Simulation summary

RhPo6Cl3 (R-3c) by HSE06 → calculated E_gap 1.0 eV
NaRhSn (P4/nmm) by r2SCAN → E_form -0.4 eV atom⁻¹
BaAgP (P63/mmc) by a learned potential, quasi-harmonic to first order, on a structure that the potential relaxed and DFT didn't → average linear thermal expansion coefficient at 300 K (machine-learning potential) 14.0 10⁻⁶/K, mean αL (ML potential, 300–1000 K) 14.5 10⁻⁶/K, average Grüneisen parameter at 300 K from a machine-learning potential 1.55, (∂P/∂T)_V at 300 K from a machine-learned interatomic potential 2.41 MPa/K, axial thermal expansivity along a at T = 300 K using a machine-learned force field 12.8 10⁻⁶/K, αb (300 K, MLIP) 12.8 10⁻⁶/K
L12 NiPt3 (Pm-3m) by r2SCAN → compression modulus 254 GPa